First-principles data

YSi2 (P6/mmm), Ag substituting for Y, 1 in 8 by r2SCAN+SOC => substitution energy E_sub 3.75 eV
SnTi₃ (Pm-3m), Pt(Ti) defect, substituted fraction x = 1/24 by PBEsol => substitution energy E_sub -0.74 eV